r2SCAN predicts that tetragonal Pt3Mg2Y in P4/mmm, tetragonal has a plasma frequency of 6.02 eV, a rms Fermi velocity of 9.31 ×10⁵ m/s, a resistivity times mean free path of 13.3 ×10⁻¹⁶ Ω m², a lowest plasma frequency of 4.99 eV, a highest plasma frequency of 6.47 eV and a resistivity times mean free path along best axis of 12.0 ×10⁻¹⁶ Ω m².

r2SCAN gives Sc3Ni7Si4 in C2/m a plasma frequency of 2.63 eV, a rms Fermi velocity of 2.48 ×10⁵ m/s, a resistivity times mean free path of 19.0 ×10⁻¹⁶ Ω m², a lowest plasma frequency of 2.12 eV, a highest plasma frequency of 3.01 eV and a resistivity times mean free path along best axis of 13.5 ×10⁻¹⁶ Ω m².

r2SCAN predicts that rhombohedral Rh9La2Sr in R-3m, rhombohedral has a plasma frequency of 3.51 eV, a rms Fermi velocity of 2.95 ×10⁵ m/s, a resistivity times mean free path of 13.0 ×10⁻¹⁶ Ω m², a lowest plasma frequency of 2.83 eV, a highest plasma frequency of 3.80 eV and a resistivity times mean free path along best axis of 11.7 ×10⁻¹⁶ Ω m².

r2SCAN gives tetragonal Ni2La5Sb in I4/mcm, tetragonal a plasma frequency of 2.10 eV, a rms Fermi velocity of 2.39 ×10⁵ m/s, a resistivity times mean free path of 28.9 ×10⁻¹⁶ Ω m², a lowest plasma frequency of 1.90 eV, a highest plasma frequency of 2.20 eV and a resistivity times mean free path along best axis of 26.6 ×10⁻¹⁶ Ω m².

r2SCAN gives hexagonal Sn2PtSc6 in P-62m, hexagonal a plasma frequency of 2.73 eV, a rms Fermi velocity of 2.98 ×10⁵ m/s, a resistivity times mean free path of 21.8 ×10⁻¹⁶ Ω m², a lowest plasma frequency of 1.47 eV, a highest plasma frequency of 4.24 eV and a resistivity times mean free path along best axis of 9.51 ×10⁻¹⁶ Ω m².

r2SCAN gives monoclinic Sc6C2O2N in C2/m, monoclinic a plasma frequency of 2.84 eV, a rms Fermi velocity of 4.23 ×10⁵ m/s, a resistivity times mean free path of 26.9 ×10⁻¹⁶ Ω m², a lowest plasma frequency of 2.61 eV, a highest plasma frequency of 3.02 eV and a resistivity times mean free path along best axis of 23.6 ×10⁻¹⁶ Ω m².

r2SCAN gives tetragonal Nb2TaO6 in P42/mnm, tetragonal a plasma frequency of 2.19 eV, a rms Fermi velocity of 3.05 ×10⁵ m/s, a resistivity times mean free path of 31.6 ×10⁻¹⁶ Ω m², a lowest plasma frequency of 1.07 eV, a highest plasma frequency of 2.58 eV and a resistivity times mean free path along best axis of 22.9 ×10⁻¹⁶ Ω m².

r2SCAN predicts that SrPd2As2 in I4/mmm has a plasma frequency of 4.85 eV, a rms Fermi velocity of 6.98 ×10⁵ m/s, a resistivity times mean free path of 14.8 ×10⁻¹⁶ Ω m², a lowest plasma frequency of 4.38 eV, a highest plasma frequency of 5.67 eV and a resistivity times mean free path along best axis of 11.4 ×10⁻¹⁶ Ω m².